[PBEsol on HSE06 geometries] diamond cubic Si in Fd-3m, Au on Si's site next to B on Si's site, charge 0, spin 1, about C1 symmetry, nucleus: Si with 4 Si at 2.35 to 2.36 Å, 6.82 Å from the atom with the most spin (remark: the ground state is unsure): Voronoi atomic spin population ρ = 0.034 electrons
[r2SCAN on HSE06 geometries] beta-trisilicon tetranitride, Fe on the Si site (Fe_Si), charge -2, spin 2, about Cs symmetry, nucleus: N with 2 Si at 1.66 Å and 1 Fe at 1.97 Å, 1.97 Å from the atom with the most spin: Voronoi atomic spin population ρ = 0.086 electrons
[r2SCAN on HSE06 geometries] 4H-carborundum, Mg on the Si site paired with interstitial H (Mg_Si–H_i), 4H polytype, charge +1, spin 1, on the quasi-cubic site of Si, about Cs symmetry, nucleus: Si with 4 C at 1.86 to 1.88 Å, 1.86 Å from the atom with the most spin, mean of 2 alike: Voronoi atomic spin population ρ = 0.003 electrons
[hybrid DFT (HSE06)] low quartz (silicon(IV) oxide), C on the O site paired with C on the O site (C_O–C_O), charge -1, spin 1/2, about C1 symmetry, nucleus: Si with 3 O at 1.63 to 1.66 Å and 1 C at 1.80 Å, 2.83 Å from the atom with the most spin: Voronoi atomic spin population ρ = 0.037 electrons, s-orbital spin population in the atom's PAW sphere = -0.003 electrons, net p-electron spin within the atom's projector augmented-wave sphere = 0.004 electrons, d-projected spin magnetization within the atom's PAW sphere = 0.011 electrons
[r2SCAN on HSE06 geometries] monoclinic hafnium(IV) oxide, Cr on the Hf site (Cr_Hf), charge +2, spin 1, about C1 symmetry, nucleus: Hf with 7 O at 2.03 to 2.24 Å, 3.08 Å from the atom with the most spin (remark: a lower, rearranged state exists): Voronoi atomic spin population ρ = 0.006 electrons